{"compound": "surface-hydroxylated (0001) α-Al2O3 (areal density of bridging OH = 15.3 nm⁻²)", "system": "Fe atom (in C4FeO4; bonded to 4 C, and to O of the surface) of the adsorbed product of the step Fe(CO)5 → Fe(CO)4* + CO, coverage 0.73 per nm²", "method": "PBEsol ΔSCF on r²SCAN+rVV10 geometries", "remark": "not checked against measurements; the product may have lower forms; less sure, as electrons probably drifted into a level that the hole pulls down; less sure for a transition metal in a compound", "Fe 2p3/2 BE shift from Fe with 5 bonded C neighbors in Fe(CO)5 vapor [eV]": -2.59}